Computed values

HSE06 hybrid DFT gives O interstitial near SiO₂ on polar-face 4H-SiC (0.4 Å into the amorphous SiO2 from interface 2, the C face, (000-1), of 4H-SiC against SiO2, bonded to 1 C + 1 Si at charge +1, bonded to 3 Si at charge -2) (remark: one site in one model; this method missed its lab check) an effective correlation energy U_eff at charge state 0 of 4.85 eV and an effective correlation energy U_eff at charge state -1 of -1.02 eV.